{"compound": "orthorhombic cobalt arsenic sulfide", "space_group": "Pmn21", "method": "r²SCAN", "E_form [eV per atom]": -0.5}
{"compound": "rhombohedral W-Mo compound WMo6", "space_group": "R-3m", "method": "r2SCAN+D4", "E_form [eV per atom]": 0.0}
{"compound": "monoclinic Ge1 N4 Ti1 Zn2", "space_group": "Pc", "method": "r²SCAN", "E_form [eV per atom]": -0.7}
{"compound": "tetragonal Ag1 In2 Sb1 Te2", "space_group": "I-4m2", "method": "r2SCAN+rVV10", "E_form [eV per atom]": -0.3}
{"compound": "trigonal Au1 Sb4 Te7", "space_group": "P-3m1", "method": "r2SCAN+D4", "E_form [eV per atom]": -0.1}
{"compound": "orthorhombic magnesium vanadium oxide MgVO3", "space_group": "Cmcm", "method": "r2SCAN+U", "E_form [eV per atom]": -2.7}
{"compound": "cubic Ti-Nb-Mo compound TiNb2Mo", "space_group": "F-43m", "method": "r²SCAN", "E_form [eV per atom]": 0.0}
{"compound": "Zn2SnAs2I2", "space_group": "P-4m2", "method": "r2SCAN+rVV10", "E_form [eV per atom]": -0.4}
{"compound": "HgAsP", "space_group": "P4322", "method": "r2SCAN+rVV10", "E_form [eV per atom]": 0.0}
{"compound": "Si2OS3", "space_group": "P-31m", "method": "HSE06+D3", "E_form [eV per atom]": -1.2}
{"compound": "Li2O", "space_group": "P42/mnm", "method": "r²SCAN", "E_form [eV per atom]": -1.9, "observed": "Li2O (Fm-3m): formation enthalpy -596 kJ/mol (298 K)"}
{"compound": "hexagonal radium niobium oxide RaNbO3", "space_group": "P63/mmc", "method": "r²SCAN", "E_form [eV per atom]": -3.0}
{"compound": "BAsO3", "space_group": "Fdd2", "method": "r²SCAN", "E_form [eV per atom]": -1.9}
{"compound": "tetragonal ytterbium iron fluoride YbFe2F6", "space_group": "P42/mnm", "method": "r2SCAN+U", "E_form [eV per atom]": -3.0}
{"compound": "W3O6(P2O7)", "space_group": "P-62m", "method": "GGA-PBEsol", "E_form [eV per atom]": -2.2}
{"compound": "ZnPd3Se4", "space_group": "P-43n", "method": "r²SCAN", "E_form [eV per atom]": -0.5}
{"compound": "CaLa2Bi2HfO4", "space_group": "Amm2", "method": "r²SCAN", "E_form [eV per atom]": -2.7}
{"compound": "orthorhombic iron aluminum nitride FeAlN2", "space_group": "Pna21", "method": "r²SCAN", "E_form [eV per atom]": -0.8}
{"compound": "cubic C1 N7 Ta8", "space_group": "Fm-3m", "method": "r²SCAN", "E_form [eV per atom]": -0.9}
{"compound": "orthorhombic thulium molybdenum oxide Tm2Mo2O7", "space_group": "Cmc21", "method": "r2SCAN+U", "E_form [eV per atom]": -2.8}
{"compound": "cubic Bi1 S8 Sb4", "space_group": "F-43m", "method": "r2SCAN+rVV10", "E_form [eV per atom]": -0.2}
{"compound": "HfTa7Ge8As7Se", "space_group": "P4mm", "method": "r²SCAN", "E_form [eV per atom]": -0.4}
{"compound": "monoclinic H1 O1 Sc1", "space_group": "P21/c", "method": "r2SCAN+rVV10", "E_form [eV per atom]": -2.4}
{"compound": "AgAu4I3Br2", "space_group": "C2221", "method": "HSEsol", "E_form [eV per atom]": -0.1}